Crystal & Method & Remark & Bond dissociation energy at 0 K [eV] \\
\hline
reaction CoCl$_2$(OH$_2$)(g) → CoCl(OH$_2$)(g) + Cl(g) & r2SCAN-D4//ωB97X-D3(BJ) & not checked against measurements & 3.78 \\
gas-phase dissociation BMe2(O2CH) → BMe(O2CH) + CH3 & r2SCAN-D4//ωB97X-D3(BJ) & not checked against measurements & 3.16 \\
gas-phase dissociation MnMe(CO)3 → Mn(CO)3 + CH3 & B2GP-PLYP-D3(BJ)//ωB97X-D3(BJ) & not checked against measurements; the double hybrid and the other functionals disagree; a ground state's spin is unsure; spin-contaminated & 2.99 \\
reaction SiH$_2$(NH$_2$)(g) → SiH(NH$_2$)(g) + H(g) & B2GP-PLYP-D3(BJ)//ωB97X-D3(BJ) & not checked against measurements & 2.17 \\